Computed values

SiH₂Cl₂* → SiHCl₂* + H* over RuSi(110) in the CsCl structure type, Ru/Si-terminated, carrying 2.1 TMM/nm², 0.97 nm² cell, tmm: trimethylenemethane / harmonic transition-state theory on RPBE//rev-vdW-DF2 (remark: the surface itself rearranges; the layer rearranges into a higher form than its reference, and a lower one may exist; an adsorbed state may be short-lived; it may split as it lands) / log10 of the forward rate constant in s⁻¹ at 200 °C 11.3 / log10 of the forward rate constant in s⁻¹ at 300 °C 11.7 / log10 of the forward rate constant in s⁻¹ at 400 °C 11.9
hexagonal GaN (P6₃mc), Cu interstitial at a perfect basal screw dislocation, Burgers vector 1/3⟨11-20⟩, line along ⟨11-20⟩, core structure: shuffle set, in the middle of a six-membered ring, one defect per 12.7 Å of line / r2SCAN / distance between Cu and its closest neighboring atom at the core, charge +1 1.81 Å / Löwdin atomic charge of Cu at the dislocation core (defect charge state +1) 0.94 e / distance of the lowest-energy site from the dislocation core centre, charge state +1 1.7 Å / percentage excess in Voronoi volume, in the pristine core, at its preferred site in charge state +1 1.7 %
monoclinic ZrO2 (P21/c), N on O's site next to Y on Zr's site, charge +3, at a 3-fold site of O, C1 symmetry, local vibrational mode: the highest of 2 / PBEsol at r²SCAN's lattice (remark: its lab check passed, but had no case like this) / mode frequency (harmonic) 1103 1/cm
beta-Ga₂O₃, Mo substitutional on Ga (MoGa), charge +1, spin 1, on the Ga site with 6 O at a mean 2.00 Å, about C1 symmetry, nucleus: Ga with 4 O at 1.83 to 1.85 Å, 3.38 Å from the atom with the most spin / r²SCAN on HSE06 geometries / ⁶⁹Ga quadrupole coupling constant 14.9 MHz / local spin population from Voronoi analysis 0.007 electrons
diamond-cubic Ge, S–B complex (SGe–BGe), total magnetic moment 0 μB for q = +1 and 1 μB for q = 0 / HISS (remark: such barriers missed their lab check, and real ones can be far lower) / classical hole-capture energy barrier from the crossing of the configuration-coordinate curves, initial charge 0 0.06 eV / activation barrier for capture of a hole at charge 0, Marcus model 0.06 eV
interstitial Au in amorphous SiO₂, defect charge -1, energetically preferred site of each cell, arithmetic mean over cells / r2SCAN (remark: a learned potential made the glass) / Bader partial charge of gold -0.64 e / total magnetization 0.0 μ_B
one excess Ta atom in organosilicate low-k dielectric (SiCOH) with 1/4 of bridges as CH₂, in charge state +1, EF = (E_VBM + E_CBM)/2, averaged over the most favourable site per cell / PBEsol on r²SCAN geometries (remark: not checked against measurements; the glass is a bond-switching model) / incorporation energy with respect to bulk Ta 3.98 eV / solution energy referenced to the isolated Ta atom -4.95 eV
monoclinic (P21/c) HfO₂ with Y on 6.25% and Ce on 3.12% of cation sites and compensating vacancies on 1.56% of O sites, stress-free, Hf₂₉Y₂CeO₆₃ SQS supercell, one configuration / r2SCAN (remark: not checked against measurements) / average high-frequency dielectric constant ε∞ 4.57
short-circuited Cu(001)/PbTiO₃(001)/Cu(001) capacitor with a tetragonal P4mm film, 17 cation layers with TiO₂ termination, fcc Cu coherently strained to the film in-plane, ideal abrupt interfaces, single domain, interface at the head of P / r²SCAN+rVV10 (remark: not checked against measurements; the electrode is strained by up to 8.7%) / interfacial O–Cu contact density (O in the film, Cu in the electrode) 13.3 per nm² / d_min(O_film–Cu_electrode) 2.03 Å / mean contact distance d(O_film–Cu_electrode) 2.03 Å / interfacial Ti–Cu contact density (Ti in the film, Cu in the electrode) 33.2 per nm² / d_min(Ti_film–Cu_electrode) 2.78 Å / mean contact distance d(Ti_film–Cu_electrode) 2.92 Å
the gas-phase dissociation NbPhF4 → NbPhF3 + F / PBE0-D3(BJ)//ωB97X-D3(BJ) (remark: not checked against measurements) / bond dissociation energy at 0 K 5.24 eV
orthorhombic Si₂N₂O (Cmc2₁), P–Al complex (PSi–AlSi), charge -1, spin 1/2, about C1 symmetry, nucleus: P with 1 O at 1.61 Å and 3 N at 1.71 to 1.89 Å, part of the defect and with the most spin / HSE06 (remark: this charge is never the stable one; the isotropic part lacks core polarization) / smallest-magnitude principal value of the ³¹P hyperfine tensor 2695 MHz / median-magnitude eigenvalue of A(³¹P) 2740 MHz / ³¹P HFC Azz (principal value of largest magnitude) 3072 MHz
amorphous gallium zinc oxide with an atomic Ga:Zn ratio of 2:1, O atom (bonded to 1 Ga and 2 Zn; 2.66 Å from the defect) at an O vacancy (charge +2; the missing O was bonded to 2 Ga and 1 Zn; nearest metals Zn at 1.8 Å, Ga at 2.1 Å, Ga at 2.6 Å, Zn at 3.0 Å and Ga at 3.3 Å) / r2SCAN (remark: not checked against measurements; a learned potential made the glass; without the cell's charged background, about 0.2 eV higher per unit of positive charge; with the core hole its sign may differ) / initial-state O 1s core-level shift (CLS) from the mean O binding energy in the defect-free film -0.20 eV / initial-state O 1s core-level binding energy shift relative to the same atom in the defect-free structure 0.04 eV
hexagonal HfOsGe (P-62m) / RPBE (remark: the lattice has imaginary phonons at 295 K in one or more functionals) / unit cell dimension a 6.7621 Å / lattice parameter c 3.8359 Å
H₂ on Al-terminated RuAl(100) with a preadsorbed N(CH₃)₂ density of 3.7 × 10¹⁴ cm⁻², 1.07 nm² surface supercell / r²SCAN+rVV10//rev-vdW-DF2 (remark: the same calculation in rev-vdW-DF2 missed its lab check on clean surfaces; the layer rearranges into a lower form than its reference) / adsorption energy E_ads (negative = bound) -0.05 eV / change in E_ads with respect to the pristine surface (positive = less strongly bound) 0.00 eV
alpha-cristobalite SiO₂ (101) surface carrying 4.9 × 10¹⁴ single silanols/cm², band of the symmetric C-H stretch of CH3 bonded to C (2 modes per cell) at the reacting site after the step O-H* + Ru(EtCp)(dmpd) → O-Ru(dmpd)* + EtCpH (dmpd = 2,4-dimethylpentadienyl), 1.6 nm² supercell / PBEsol (remark: not checked against measurements; the product may have lower forms) / IIR per cell (E ⊥ surface) 7.7 km/mol
the gas-phase protolysis MoBr4 + N2H4 → Mo(NH2NH)Br3 + HBr / transition-state theory with Eckart tunneling on PW6B95-D3(BJ)//ωB97X-D3(BJ) (remark: the same calculation in ωB97M-V missed its lab check on rates; overstated, as the saddle lies below the reactants) / base-10 logarithm of the limiting high-pressure rate constant k∞ in cm³ molecule⁻¹ s⁻¹ at 100 °C -13.4 / base-10 logarithm of the limiting high-pressure rate constant k∞ in cm³ molecule⁻¹ s⁻¹ at 200 °C -13.5 / base-10 logarithm of the limiting high-pressure rate constant k∞ in cm³ molecule⁻¹ s⁻¹ at 300 °C -13.5 / base-10 logarithm of the limiting high-pressure rate constant k∞ in cm³ molecule⁻¹ s⁻¹ at 400 °C -13.4
balanced reaction 5 TiF₄ + 24 SiH₂Cl₂ → Ti₅Si₃ + 5 SiF₄ + 16 SiHCl₃ + 16 H₂ (solid Ti₅Si₃, all other species gaseous) / ωB97M-V with measured sublimation enthalpies and rev-vdW-DF2's formation energy of the solid (remark: this method missed its lab check) / reaction enthalpy at 298 K -9.92 eV
Ir diffusion along the Σ5 (210)[001] symmetric tilt grain boundary in fcc Rh / r2SCAN (remark: this method missed its lab check; may depend on the cell's width) / Em of the substitutional Ir–Rh vacancy pair along [001] 1.29 eV
Si vacancy near the interface of a SiO₂ layer on 4H-SiC(11-20), 0.7 Å from interface 2 inside the 4H-SiC, coordinated by 3 C and 1 O / r2SCAN (remark: one site in one model; the defect moves or rebonds away from this site; includes a wider rearrangement of the stack; its rebonding leaves an atom further out short of a bond; not converged with the cell's size; a broken-symmetry spin state; the same calculation in HSE06 missed its lab check) / effective correlation energy U_eff at charge state +1 1.40 eV
a free-standing (110) film of 6 cation layers cut from tetragonal (P42/nmc) Hf0.5Zr0.5O2, indexed on a 3.6 × 3.6 × 5.2 Å cell, Hf and Zr in alternate planes, with 4 H2O taken up on each face per 26 Å² cell / one-shot HSE06 on r²SCAN+rVV10 orbitals and geometries (remark: the same calculation in r2SCAN+rVV10 missed its lab check; the bare film is only metastable) / reaction energy per H₂O taken up by the bare film (negative if exothermic) -1.060 eV
fluorinated monoclinic HfO2(-111), with 18.3 F per nm², one impact of a neutral 25 eV Br atom, incident along the normal, on a line that passes 1.14 Å from F 1.0 Å above the top and 1.30 Å from Hf 0.5 Å below the top, slab at 0 K, depths below the host's highest atom, negative above it / r²SCAN molecular dynamics (remark: one trajectory, not a mean) / kinetic energy of the substrate at t = 1.2 fs 0.00 eV / kinetic energy of the substrate at t = 9.3 fs 0.00 eV / kinetic energy of the substrate at t = 17.4 fs 0.01 eV / kinetic energy of the substrate at t = 25.6 fs 0.37 eV / kinetic energy of the substrate at t = 34.7 fs 3.55 eV / kinetic energy of the substrate at t = 45.1 fs 3.71 eV
o-Hf₀.₅Zr₀.₅O₂ (Pca2₁, polar), -1% biaxially strained (011) film, disorder represented by a single Hf₁₆Zr₁₆O₆₄ SQS, concerted polarization flip via Pbcm as the oxygens pass between cations from one side of their plane to the other / LDA (remark: not checked against measurements) / energy barrier for polarization reversal 151.0 meV per formula unit / half the switched polarization along c 66.1 μC/cm²
an NbOI2-type monolayer of NbOClBr (Cl and Br on alternate bridges, with the metals paired across Cl), in a form with no polar shift, on the polar form's lattice / HSE06 on r²SCAN+rVV10 geometries (remark: not checked against measurements) / energy relative to the polar phase 71.16 meV per 8-atom cell
non-crystalline SnO₂, reaction Sn-O + HCl → Sn-Cl + H-O of one molecule with one Sn-O bond, 3-bond average, typical sites / r²SCAN+rVV10 (remark: this method missed its lab check on reaction energies; a learned potential made the glass; the search is unsure in glasses with a metal; many such bonds gave no path; at some sites the attacked bond doesn't fully break; at some sites it includes a lasting rearrangement of the glass) / reaction energy ΔE referenced to the isolated molecule and the bare glass, negative if favorable 2.19 eV